DFT results

Formula	Space group	System	Functional	Remark	Result
ZrWB$_4$	P$\bar{6}$m2, No. 187	-	SCAN	-	average DOS within approximately ±0.4 eV of the Fermi level 0.177 states/eV per atom
Co$_3$NiSi$_8$	C2/m, No. 12	-0.5% [010] uniaxial strain	DFT (PBEsol)	-	average DOS within approximately ±0.4 eV of the Fermi level 0.280 states/eV per atom; strain-induced change in total energy 0.221 meV/atom; uniaxial stress (tension positive) -1.056 GPa
Co$_2$Al$_5$	P6$_3$/mmc, No. 194	-	vdW-DF-cx	-	average DOS within approximately ±0.4 eV of the Fermi level 0.282 states/eV per atom
bct Sn	I4/mmm, No. 139	-	DFT (PBEsol)	-	average DOS within approximately ±0.4 eV of the Fermi level 0.544 states/eV per atom; frequency of the highest optical mode at Γ in the computed cell 99.41 cm-1
AlB$_5$P$_6$	Amm2, No. 38	2 GPa	r²SCAN+rVV10	-	average DOS within approximately ±0.4 eV of the Fermi level 0.049 states/eV per atom
Pt$_7$NiGe$_2$Si$_6$	Pm, No. 6	+1.6% [100] uniaxial strain	DFT (LDA)	-	average DOS within approximately ±0.4 eV of the Fermi level 0.269 states/eV per atom; strain-induced change in total energy 2.414 meV/atom; uniaxial stress (tension positive) 3.242 GPa
RuFe$_2$Pd	P4/mmm, No. 123	6 GPa	DFT (PBEsol)	doubtful	average DOS within approximately ±0.4 eV of the Fermi level 1.246 states/eV per atom; maximum atom-resolved spin moment 2.737 μ_B
Pt$_2$CdSe$_3$	P$\bar{3}$m1, No. 164	-	DFT (PBE)	-	average DOS within approximately ±0.4 eV of the Fermi level 0.150 states/eV per atom
La3FeAl2O9	P4/mmm	-	WC	-	average DOS within approximately ±0.4 eV of the Fermi level 0.184 states/eV per atom; spin polarization around the Fermi energy -59.14 %
NbMoGe$_2$Si$_2$	Pm, No. 6	+1.5% equibiaxial strain in (001)	DFT (r2SCAN)	-	average DOS within approximately ±0.4 eV of the Fermi level 0.327 states/eV per atom; strain-induced change in total energy 7.281 meV/atom; mean in-plane normal stress in the tension-positive convention 4.983 GPa
ThB12	Fm-3m	-1.2% biaxial strain in the (111) plane	DFT (LDA)	-	average DOS within approximately ±0.4 eV of the Fermi level 0.127 states/eV per atom; strain-induced change in total energy 4.823 meV/atom; mean in-plane normal stress in the tension-positive convention -8.073 GPa
Li$_4$Fe$_3$CoSe$_8$	R$\bar{3}$m, No. 166	-	DFT (LDA)	-	average DOS within approximately ±0.4 eV of the Fermi level 0.691 states/eV per atom; spin polarization around the Fermi energy -56.99 %; maximum atom-resolved spin moment 0.951 μ_B
Y$_5$Sb$_3$	P6$_3$/mcm, No. 193	-	WC	-	average DOS within approximately ±0.4 eV of the Fermi level 0.760 states/eV per atom
CoNi$_3$Si$_8$	Pmmm, No. 47	[001], [100] shear strain component = +3.38%	DFT (LDA)	-	average DOS within approximately ±0.4 eV of the Fermi level 0.192 states/eV per atom; strain-induced change in total energy 1.291 meV/atom; τ 1.181 GPa
PbSi$_5$C$_5$Sn	P3m1, No. 156	-	rSCAN	doubtful	average DOS within approximately ±0.4 eV of the Fermi level 0.143 states/eV per atom
As$_4$SeS	Pc, No. 7	-	DFT (LDA)	doubtful	average DOS within approximately ±0.4 eV of the Fermi level 0.349 states/eV per atom